First-principles data

crystal; symmetry; theory; result
K3NpPu3S8; R-3m; r²SCAN+rVV10; V/N 28.3 Å3/atom
VCrFeGe; F-43m; r²SCAN + SOC; magnetization due to electron spin 0.24 T